Computed values

amorphous HfO2 with 6.7 OH per nm², reaction Ru(C6H6)(chd) → Ru(C6H6)* + chd (Ru(C6H6)(chd) = (benzene)(1,3-cyclohexadiene)ruthenium), 1.19 nm² cell by r2SCAN+rVV10 (remark: this method missed its lab check on barriers; a higher saddle may lie on the way; a lower path may exist; a structure isn't fully relaxed; crowded by its periodic images; one patch of a glass that a learned potential made; the saddle covers only part of the step; the saddle may be that of another motion) -> activation barrier from the adsorbed state 2.81 eV, energy of the transition state with respect to the separated reactants 1.58 eV
the gas-phase dissociative ionization e⁻ + WHF3 → WHF2 + F⁺ + 2 e⁻ by B2GP-PLYP-D3(BJ)//ωB97X-D3(BJ) (remark: not checked against measurements; a ground state's spin is unsure) -> thermodynamic threshold (T = 0 K) 22.96 eV
Si adatom on the C40-type TaSi$_2$(10$\bar{1}$0) surface terminated by Si atoms, top atoms shifted to the lowest form found in the cut's own cell by r2SCAN + transition-state theory with r2SCAN vibrations (remark: this method missed its lab check on pure metals' adatoms; its lowest form is Si vacancy plus 2 × Si adatom; a lower path may exist; this form of the face wouldn't be stable in equilibrium) -> log10 D$_{defect}$ (cm²/s) at 300 °C, ∥ [010] -13.1
InAs, Bi$_{In}$ by DD-RSH-CAM -> closest bismuth–arsenic distance, charge state +2 2.71 angstrom, displacement of Bi from the lattice site in charge state +2 0.04 angstrom
5-coordinated surface site of ScF$_3$ (100), reaction Sc* + 3 F* + CH4(g) → Sc vacancy + ScF2(CH3)(g) + HF(g) at a top Sc atom (originally bonded to 5 F), 1.62 nm² cell by HSE06-D3(BJ)//r2SCAN+rVV10 (remark: r2SCAN+rVV10 missed its lab check on which materials etch; the vacancy's form may be peculiar to r2SCAN+rVV10) -> total reaction energy per atom removed 8.36 eV
heavily niobium-doped ZnO (P63mc, 6.25% of the zinc replaced, 2.6×10²¹ dopant atoms/cm³), periodic array of neutral dopants, at the undoped r2SCAN lattice, no spin-orbit coupling by HSE06 on r2SCAN geometries (remark: not checked against measurements; one dopant per cell can't show mixed charge states) -> number of delocalised electrons contributed per dopant 1
bare W(110), reaction [C5H7O2]* + Ta(NMe2)5 → NMe2* + [C5H7O2]Ta(NMe2)4* (Ta(NMe2)5 = pentakis(dimethylamido)tantalum) at a full inhibitor layer of acetylacetone (enol) (bound by Hacac → C5H7O2* + ½ H2; 2.7 per nm²), less one molecule per cell,, 1.48 nm² cell by optB88-vdW//r2SCAN+rVV10 (remark: not checked against measurements; from a constrained structure, not a true saddle) -> energy of the transition state with respect to the separated reactants 2.26 eV, activation barrier from the adsorbed state 3.45 eV
surface decomposition of CH$_3$CH(CH$_3$)CH$_3$* to CH$_3$CH(CH$_2$)CH$_3$* + H* on the Al termination of θ-CuAl$_2$(001) by r2SCAN+rVV10//rev-vdW-DF2 (remark: the same calculation in rev-vdW-DF2 missed its lab check) -> forward barrier E$_a$,fwd, referenced to the adsorbed reactant 1.42 eV, E$_{TS}$ relative to the gas-phase reactant 1.09 eV
clean Ir(111), Br atom (in Br2Si; bonded to Si, and to Ir of the surface) of reacted SiBr4 (split into Br2Si (on Ir) and 2 × Br (on Ir)), coverage 0.98 per nm² by PBEsol ΔSCF on r2SCAN+rVV10 geometries (remark: not checked against measurements; other products may be lower) -> ΔBE(Br 3d5/2) vs. Br bonded to Si in SiBr$_4$(g) (adsorbate-free surface work function Φ added) -1.85 eV
silanol-terminated SiO$_2$(101) in the α-cristobalite structure, α$_{OH}$ = 4.9 OH/nm² (single silanols only), reaction O-Hf(C5H5)(OH)2* + H2O → O-Hf(OH)3* + CpH (co-reactant's ligand exchange; following O-H* + HfCp(NMe2)3 → O-Hf(C5H5)(NMe2)2* + HNMe2 and then O-Hf(C5H5)(NMe2)2* + H2O → O-Hf(C5H5)(NMe2)(OH)* + HNMe2 and then O-Hf(C5H5)(NMe2)(OH)* + H2O → O-Hf(C5H5)(OH)2* + HNMe2; the grafted Hf is bonded to one O of the surface), 1.63 nm² cell by transition-state theory on rev-vdW-DF2//r2SCAN+rVV10 (remark: r2SCAN+rVV10 missed its lab check on barriers; a higher saddle may lie on the way) -> log k (base 10, s⁻¹) referenced to the adsorbed state, T = 300 °C 3.3, log k (base 10, s⁻¹) referenced to the adsorbed state, T = 400 °C 4.8
the gas-phase dissociation SbMe2(NCO) → SbMe2 + NCO by PBE0-D3(BJ)//ωB97X-D3(BJ) (remark: not checked against measurements) -> bond dissociation energy at 0 K 3.49 eV
an N vacancy near the interface of Si3N4 on the polar faces of GaN, 6.0 Å into the GaN from interface 2, the N face, (000-1), of GaN against Si3N4, total charge +2, reaction: H in the N vacancy → the vacancy + H on a nearby anion by r2SCAN + transition-state theory with a kT/h prefactor (remark: one path at one site in one model; the products have a lower arrangement; not checked against measurements) -> common logarithm of the zero-point-corrected back-reaction rate in s⁻¹ at 125 °C 4.8, common logarithm of the zero-point-corrected back-reaction rate in s⁻¹ at 400 °C 8.4
Cu self-diffusion along the coincidence interface of Cu(111) with two sheets of 2H-MoS2, matched at 19:12 surface cells, rotated by 6.6°, MoS2 strained by -0.2% and -0.2% by r2SCAN+rVV10 (remark: the same calculation in r2SCAN missed its lab check; an idealized interface) -> total activation energy for diffusion along [$\bar{1}$01] 1.19 eV, total activation energy for diffusion along [1$\bar{2}$1] 1.19 eV, minimum activation energy over directions, referenced to bulk diffusion -0.90 eV
Zr adatom on a free-standing 1H-MoSe$_2$ monolayer with a V_Se2 column vacancy (top and bottom Se of the same column missing) by r2SCAN+rVV10 (remark: not checked against measurements; leaving the opening costs more) -> penetration barrier through the sheet from the landing site 2.34 eV
clean Cu(111), Si atom (in C6H16NSi; bonded to 2 H and N, and to 3 Cu of the surface) of reacted SiH3(NiPr2) (split into C6H16NSi (on Cu) and H (on Cu)), coverage 1.14 per nm² by PBEsol ΔSCF on r2SCAN+rVV10 geometries (remark: not checked against measurements; other products may be lower) -> Si 2p3/2 XPS chemical shift vs. Si bonded to 3 H and N in the free SiH$_3$(NiPr$_2$) molecule, corrected by adding the work function of the surface without the adsorbate -1.39 eV
activated complex through which SiF$_4$ and Al(CH$_3$)$_2$Cl exchange ligands in the gas phase to form SiClF$_3$ and Al(CH$_3$)$_2$F, singlet path, step 1 of 2 by ωB97X-D3(BJ) -> distance between the Si and F atoms whose bond is broken in the reaction 1.76 angstrom, Si–F Mayer BO (bond cleaved in the reaction) 0.71, distance between the Al and Cl atoms whose bond is broken in the reaction 2.29 angstrom, Al–Cl Mayer BO (bond cleaved in the reaction) 0.63, silicon–chlorine distance for the bond that the reaction forms 2.31 angstrom, Mayer bond order of the Si–Cl bond formed in the reaction 0.70
third transition state for cleavage of the Si–O bond in the SiO$_2$ cluster model Si(OH)F$_2$-OSiH$_3$ by H$_2$F$_3$⁻ in aqueous solution, 3 further explicit waters, etchant at 1 mol/L, associative path; at this point: Si-F forms and H transfer by ωB97M-V/SMD//B3LYP-D4 -> Si-O Wiberg bond order (bond to the leaving group) 0.67, charge of the central Si in Knizia's intrinsic atomic orbital scheme 2.01 e, partial charge on the leaving oxygen from intrinsic atomic orbital analysis -1.03 e, Wiberg bond order (WBO) of the forming silicon–fluorine bond 0.06
Ta in Im-3m, (110) top surface, current in that plane and perpendicular to [1-11], single crystal with fully diffuse surfaces by r2SCAN + a Boltzmann size-effect model -> electrical resistivity as a 5 nm thin film at 295 K 18.1 uOhm cm, electrical resistivity as a 10 nm thin film at 295 K 15.9 uOhm cm, electrical resistivity as a 20 nm thin film at 295 K 14.9 uOhm cm
CHNH* dissociation to HCN* + H* at the (321) surface of molybdenum by harmonic transition-state theory on RPBE//rev-vdW-DF2 -> lg(k$_{fwd}$/s⁻¹) at 200 °C 1.4, lg(k$_{fwd}$/s⁻¹) at 300 °C 3.5, lg(k$_{fwd}$/s⁻¹) at 400 °C 4.9, log10 of the reverse rate constant in s⁻¹ at 300 °C, per site at unit coverages -4.6
gaseous RhOCl(CO)2 by r2SCAN-D4//ωB97X-D3(BJ) (remark: the singlet is spin-contaminated, so the true gap may be twice this) -> energy of the singlet state with respect to the triplet state 29.6 kJ mol⁻¹
F_O in amorphous Ga-Zn oxide (Ga:Zn = 1:5), mean over sites by HSE06 (remark: a learned potential made the glass; not checked against measurements; some of its traps are shallow in r2SCAN, and may ionise in a larger cell) -> E$_c$ − ε(+/-) -0.36 eV
interstitial H near the interface of amorphous ZrO2 on amorphous Al2O3, 2.7 Å into the amorphous Al2O3 from interface 1, bonded to 1 O at charge +1, bonded to 1 Al at charge -1 by HSE06 (remark: one site in one model; this method missed its lab check) -> (+1/-1) charge transition level above the VBM of amorphous ZrO$_2$ 4.13 eV, E$_C$ − E$_t$ (+1/-1, a-ZrO$_2$) 0.93 eV, (+1/-1) charge transition level above the VBM of amorphous Al$_2$O$_3$ 4.09 eV, E$_C$ − E$_t$ (+1/-1, a-Al$_2$O$_3$) 1.35 eV
GaN, Ru$_{Ga}$, charge +1 by PBEsol (partly with r2SCAN force constants) + T-matrix (remark: not checked against measurements; the defect's scattering is probably a little low; a weak resonance can come from the cell's size; from a small supercell, whose images affect the defect strongly) -> resonance frequency for phonon scattering 3.1 THz
gaseous Ir(SiH3)(CO), name: carbonyl(silyl)iridium by ωB97X-D3(BJ) -> vibrational zero-point energy 0.918 eV, lowest harmonic vibrational frequency 96 1/cm, maximum harmonic wavenumber ν̃_max 2232 1/cm